Calculated properties

1. gaseous GeMe(OMe)3, name: trimethoxy(methyl)germane: G0W0@ωB97X-D3(BJ)//ωB97X-D3(BJ) (remark: not checked against measurements) binding energy of occupied level 14 (counted from the highest, with levels of like energy grouped) 22.1 eV, binding energy of occupied level 15 (counted from the highest, with levels of like energy grouped) 23.3 eV, binding energy of occupied level 16 (counted from the highest, with levels of like energy grouped) 30.4 eV, binding energy of occupied level 17 (counted from the highest, with levels of like energy grouped) 31.1 eV
2. gaseous ZnMe(OSiMe3), name: methyl(trimethylsiloxo)zinc: G0W0@ωB97X-D3(BJ)//ωB97X-D3(BJ) (remark: not checked against measurements) binding energy of occupied level 14 (counted from the highest, with levels of like energy grouped) 22.2 eV, binding energy of occupied level 15 (counted from the highest, with levels of like energy grouped) 22.6 eV, binding energy of occupied level 16 (counted from the highest, with levels of like energy grouped) 28.7 eV
3. gaseous ZnMe(OPh), name: methyl(phenoxo)zinc: G0W0@ωB97X-D3(BJ)//ωB97X-D3(BJ) (remark: not checked against measurements) binding energy of occupied level 14 (counted from the highest, with levels of like energy grouped) 17.5 eV, binding energy of occupied level 15 (counted from the highest, with levels of like energy grouped) 17.6 eV, binding energy of occupied level 16 (counted from the highest, with levels of like energy grouped) 17.8 eV, binding energy of occupied level 17 (counted from the highest, with levels of like energy grouped) 19.2 eV, binding energy of occupied level 18 (counted from the highest, with levels of like energy grouped) 19.6 eV, binding energy of occupied level 19 (counted from the highest, with levels of like energy grouped) 22.4 eV